Calculated properties

[r2SCAN] lithium niobite (LiNbO2) (space group P6_3/mmc, #194), (0001) face: surface energy per unit area = 1.14 J/m^2